Calculated properties

AcPbBi2 in P4/mmm by r2SCAN+rVV10 => volume 32.4 Å³/atom
PbS2 in I4/mcm by HSE => calculated least direct gap 1.34 eV, calculated band gap with spin-orbit coupling 0.18 eV
SrCaH2 in R-3m by r²SCAN => density 2.60 g/cm³, energy above competing phases 262 meV/atom, cohesive energy 2.38 eV/atom, states at Fermi level 0.19 per eV per atom
Tc2BH in R-3m by r²SCAN => calculated band gap 0.00 eV
Ge2P2S6 in C2/m by a fit to the RPA's screening (on r2SCAN's bands) => inverse range of the screening 1.23 Å⁻¹
tetragonal Zr2Cu by r²SCAN => phonon-limited resistivity at 300 K along the best direction in r2SCAN 31.67 μΩ cm, ratio of the highest to the lowest resistivity by direction in r2SCAN 1.31, phonon-limited resistivity at 77 K by Ziman's formula in r2SCAN 6.83 μΩ cm, rise of the phonon-limited resistivity with temperature at 300 K in r2SCAN 0.35 % per K, Drude lifetime of the electrons at 300 K in r2SCAN 9.7 fs, plasma energy in r2SCAN 3.83 eV
ThRhGa in P-62m by r2SCAN+rVV10 => net magnetic moment 0.00 μB/atom
CsTlI4 in I-4 by r²SCAN => calculated band gap 1.85 eV